Computed values

RuNb2O7 in P2_12_12
functional: r2SCAN+rVV10
volume: 11.4 Å³ per atom

CoMnO2(BO3) in P2_1/c
functional: r2SCAN+U
heat of formation: -1.84 eV atom⁻¹

HfV4O6 in C2/m
functional: r2SCAN+U
bulk modulus B0: 152 GPa

Bi3Fe2SbO10 in P21
functional: r2SCAN+U+rVV10
largest local moment: 3.94 μ_B
saturation magnetisation μ_0M_s: 0.00 T
energy gain of the FM state over the most stable alternative spin configuration: -176.8 meV per magnetic atom

CaSiO3 in C2/c
functional: hybrid DFT (HSE06)
calculated band gap: 6.59 eV

K8SrCaW4ReO20(AsO4) in P1, no spin
functional: hybrid DFT (HSE06)
volume: 19.5 Å³ per atom

Hf2VAu in P4/nmm
functional: DFT (r2SCAN)
largest local moment: 1.48 μ_B
saturation magnetisation μ_0M_s: 0.00 T
absolute spin polarisation at the Fermi level: 0.00 %

PbRuTeO6 in P-31c
functional: r2SCAN+rVV10
net magnetic moment μ: 0.00 μB per atom

HgB3H2 in Fmmm
functional: HSE06 with spin-orbit coupling
spin–orbit lowering of the HSE06 gap Eg: 0.00 eV

Gd2Ni2O5 in P4/mmm
functional: r2SCAN+U
heat of formation: -2.39 eV atom⁻¹

YRhGaSb3 in Cmce
functional: r2SCAN+rVV10
density ρ: 7.50 g/cc
E_compound − E_competing phases: 198 meV per atom
E_coh: 4.17 eV atom⁻¹
DOS at EF: 0.40 per eV per atom

BiMg3O5 in Pnnm
functional: r2SCAN+rVV10
density ρ: 5.75 g/cc
E_compound − E_competing phases: 60 meV per atom
E_coh: 4.82 eV atom⁻¹

BiCrO3 in Pnma
functional: r2SCAN+U
heat of formation: -1.85 eV atom⁻¹

Bi2SnTe5 in P-3m1
functional: r2SCAN+rVV10
remark: without spin-orbit coupling
calculated band gap: 0.53 eV

HfSnWSe6 in P-1
functional: r2SCAN+rVV10
density ρ: 7.19 g/cc
E_compound − E_competing phases: 79 meV per atom
E_coh: 4.65 eV atom⁻¹

YScTe3 in Fdd2
functional: r2SCAN+rVV10
density ρ: 5.34 g/cc
E_compound − E_competing phases: 8 meV per atom
E_coh: 4.77 eV atom⁻¹

Sr2MoOS3 in Immm
functional: DFT (r2SCAN)
density ρ: 4.36 g/cc
E_compound − E_competing phases: 144 meV per atom
E_coh: 4.94 eV atom⁻¹
DOS at EF: 0.09 per eV per atom

Ta2O3 in P4/m
functional: DFT (r2SCAN)
volume: 12.1 Å³ per atom

SrCaSi in Pnma
functional: hybrid DFT (HSE06)
calculated band gap: 0.86 eV

ThVO4 in Cmc2_1, (010)-oriented surface
functional: DFT (r2SCAN)
surface energy: 0.71 J/m2

Mn5GaSe8 in F-43m
functional: DFT (r2SCAN)
net magnetic moment μ: 0.86 μB per atom

ScCr2As2 in I4/mmm
functional: r2SCAN+rVV10
net magnetic moment μ: 0.00 μB per atom

NaFe5O8 in Cm
functional: r2SCAN+U
density ρ: 4.61 g/cc
E_compound − E_competing phases: 33 meV per atom

VMoC in Pna21
functional: DFT (r2SCAN)
heat of formation: -0.38 eV atom⁻¹